Compound & Symmetry & Case & Functional & Result & expt. \\
\hline
NbW$_{3}$ & Cmmm & - & PBE & density of states within about 0.2 eV of the Fermi level 0.407 states/eV per atom; mean Fermi velocity 7.491 10⁵ m/s & - \\
Ti3C2 & R3m & +2% biaxial strain in the (0001) plane & optB86b-vdW & density of states within about 0.2 eV of the Fermi level 0.460 states/eV per atom & - \\
CoNiGeSi & Pm & +2% uniaxial deformation along [001], cell otherwise fixed & rSCAN & density of states within about 0.2 eV of the Fermi level 0.345 states/eV per atom & - \\
HfZrNbN$_{3}$ & I4mm & biaxially strained by +1% in the (001) plane & r²SCAN & density of states within about 0.2 eV of the Fermi level 0.349 states/eV per atom; energy relative to the unstrained cell 4.731 meV/atom; mean in-plane stress, positive in tension 6.557 GPa & - \\
Pt$_{3}$IrAl$_{4}$ & R3 & -1% [0001] uniaxial strain & PBE & density of states within about 0.2 eV of the Fermi level 0.447 states/eV per atom; energy relative to the unstrained cell 0.859 meV/atom; uniaxial stress, positive in tension -1.847 GPa & - \\
Ru5Rh & P-6m2 & - & LDA & density of states within about 0.2 eV of the Fermi level 0.852 states/eV per atom & - \\
Mn$_{2}$P (dimanganese phosphide) & P$\bar{6}$2m & - & PBEsol & density of states within about 0.2 eV of the Fermi level 0.897 states/eV per atom; spin polarisation near the Fermi level 45.53 %; largest spin moment on one atom 2.561 μB & ordered moment = 0.02 μB (hexagonal, for Mn, 4.2 K, Mn I site) \\
Ca$_{2}$ZnBi$_{2}$ & Ibam & - & r²SCAN & density of states within about 0.2 eV of the Fermi level 0.064 states/eV per atom & - \\